Computed values

- K2PdSe2 (Cmc2_1, orthorhombic): hybrid DFT (HSE06) lowest photon energy hν with α ≥ 10 μm⁻¹ 2.708 eV, refractive index at a wavelength of 589 nm 2.686, refractive index at a wavelength of 193 nm 1.485, Im(ñ) at 193 nm 1.231
- Li2YLuS4 (I-4m2): r2SCAN-L formation enthalpy -2.0 eV per atom